First-principles data

According to PET-OMat-S+D3(BJ) (machine-learned potential), rutile SnO2 (space group P4_2/mnm) ([100], [001] shear strain component = +3%) has a strain energy of 3.037 meV per atom and a τ of 2.607 GPa. At the r²SCAN level, Mg3BN3 (space group P63/mmc) (-3% biaxial strain in the (0001) plane) shows a strain energy of 18.13 meV per atom and an average in-plane normal stress (+ tensile, − compressive) of -8.102 GPa. At the r²SCAN+D3(BJ) level, MgSe (space group P4_2/mnm) ((100) in-plane biaxial strain of +0.8%) shows a strain energy of -0.187 meV per atom and an average in-plane normal stress (+ tensile, − compressive) of -0.063 GPa. According to PET-OMat-S+D3(BJ) (machine-learned potential), Mg2Cd3S3Te2 (space group R3m) (uniaxially strained by -1.6% along [11-20]) has a strain energy of 0.956 meV per atom and an applied uniaxial stress (σ > 0 for tension) of -0.678 GPa.